Simulation summary

We ran PBEsol on HSE06 geometries on a regular C-C bond with added H (charge -1; 0.5 Å into the 4H-SiC from the interface at the Si face (0001) of 4H-SiC; nearest its centre are C at 0.5 Å, H at 1.0 Å and C at 1.2 Å) in a stack of model 4 of the polar SiO2/4H-SiC interfaces (remark: atoms' shifts narrowly missed their lab check; one small model of the interface; the named bond stays whole, and another breaks) and found that its initial-state Si 2p binding-energy shift caused by the defect (one atom 3.3 Å from the defect's centre) is -0.39 eV, its initial-state O 1s binding-energy shift caused by the defect (one atom 3.5 Å from the defect's centre) is -0.28 eV, its initial-state C 1s binding-energy shift caused by the defect (one atom 3.5 Å from the defect's centre) is -0.46 eV, its initial-state Si 2p binding-energy shift caused by the defect (one atom 3.5 Å from the defect's centre) is -0.44 eV, its initial-state Si 2p binding-energy shift caused by the defect (one atom 3.7 Å from the defect's centre) is -0.31 eV and its initial-state C 1s binding-energy shift caused by the defect (one atom 3.9 Å from the defect's centre, the lower in value of 2 sorts there) is -0.53 eV.
When interstitial H (charge +1; 1.2 Å into the amorphous SiO2 from the interface; nearest its centre are H at 0.0 Å, O at 1.0 Å and Si at 2.3 Å) in a stack of SiO2 on (111)-oriented Si is calculated with PBEsol on HSE06 geometries (remark: atoms' shifts narrowly missed their lab check; one small model of the interface; a lower structure may be missing), the initial-state Si 2p binding-energy shift caused by the defect (one atom 3.3 Å from the defect's centre) is 0.46 eV, the initial-state O 1s binding-energy shift caused by the defect (one atom 3.3 Å from the defect's centre, the lower in value of 2 sorts there) is 0.44 eV, the initial-state O 1s binding-energy shift caused by the defect (one atom 3.3 Å from the defect's centre, the higher in value of 2 sorts there) is 0.99 eV, the initial-state O 1s binding-energy shift caused by the defect (one atom 3.4 Å from the defect's centre, the lower in value of 2 sorts there) is 0.57 eV, the initial-state O 1s binding-energy shift caused by the defect (one atom 3.4 Å from the defect's centre, the higher in value of 2 sorts there) is 1.03 eV and the initial-state O 1s binding-energy shift caused by the defect (one atom 3.5 Å from the defect's centre) is 0.49 eV.
We ran PBEsol on HSE06 geometries on a Si dangling bond (backed by two Si and one O) (charge +1; 1.0 Å into the Si from the Si/SiO2 interface at the channel's upper face; nearest its centre are Si at 0.0 Å, O at 1.6 Å and Si at 2.3 Å) in a stack of Si(001) channel with Al-doped HfO2/SiO2 as gate dielectric (remark: atoms' shifts narrowly missed their lab check; one small model of the interface) and found that its initial-state Si 2p binding-energy shift caused by the defect (one atom 0.0 Å from the defect's centre) is 1.45 eV, its initial-state O 1s binding-energy shift caused by the defect (one atom 1.6 Å from the defect's centre) is 0.99 eV, its initial-state Si 2p binding-energy shift caused by the defect (mean over 2 atoms 2.3 Å from the defect's centre) is 0.71 eV, its initial-state Si 2p binding-energy shift caused by the defect (one atom 3.0 Å from the defect's centre) is 0.48 eV, its initial-state Si 2p binding-energy shift caused by the defect (mean over 2 atoms 3.3 Å from the defect's centre) is 0.50 eV and its initial-state Si 2p binding-energy shift caused by the defect (mean over 3 atoms 3.8 Å from the defect's centre) is 0.33 eV.